First-principles data

Within rev-vdW-DF2, the reaction acac* + O* → CH3C(O)CHC(CH2)O* + OH* on Mo(111) (acac: acetylacetonate) (remark: this method missed its lab check) is found to have an activation energy E_a (reference: reactants adsorbed separately) of 0.78 eV.

Within r2SCAN + defect scattering theory, Re on Al's site in CuAl2 (I4/mcm) (remark: not checked against measurements) is found to have an average residual resistivity per at.% over crystal directions, dilute limit of 20.0 μΩ cm per at.%, a dilute-limit defect resistivity per at.% for current along a of 21.6 μΩ cm per at.% and a c-axis residual resistivity per atomic percent in the dilute limit of 16.9 μΩ cm per at.%.